We ran HSE06 (partly with r²SCAN force constants) + T-matrix and Boltzmann transport on Pb on Zn's site in ZnInGaO4 [R3m] (ordered model, charge +2, no free-carrier scattering, 1e20 defects/cm³) (remark: the same calculation in r2SCAN missed its lab check on dopants that give free carriers; the real, disordered material conducts heat much less well) and found that its average phonon-defect scattering rate at 0.5 THz due to the mass difference only is 0.025 ns⁻¹, its average phonon-defect scattering rate at 1 THz due to the mass difference only is 0.55 ns⁻¹, its average phonon-defect scattering rate at 1.5 THz due to the mass difference only is 5.4 ns⁻¹, its average phonon-defect scattering rate at 2 THz due to the mass difference only is 64 ns⁻¹, its average phonon-defect scattering rate at 3 THz due to the mass difference only is 38 ns⁻¹ and its average phonon-defect scattering rate at 4 THz due to the mass difference only is 46 ns⁻¹.
We ran HSE06 (partly with r²SCAN force constants) + T-matrix and Boltzmann transport on Ir on C's site in C [Fd-3m] (charge -1, no free-carrier scattering, 1e20 defects/cm³) (remark: the same calculation in r2SCAN missed its lab check on dopants that give free carriers; from a small supercell, whose images affect the defect strongly; the force constants are rough) and found that its average phonon-defect scattering rate at 4 THz due to the mass difference only is 28 ns⁻¹, its average phonon-defect scattering rate at 6 THz due to the mass difference only is 1500 ns⁻¹, its average phonon-defect scattering rate at 8 THz due to the mass difference only is 240 ns⁻¹, its average phonon-defect scattering rate at 12 THz due to the mass difference only is 76 ns⁻¹, its average phonon-defect scattering rate at 16 THz due to the mass difference only is 55 ns⁻¹ and its average phonon-defect scattering rate at 24 THz due to the mass difference only is 75 ns⁻¹.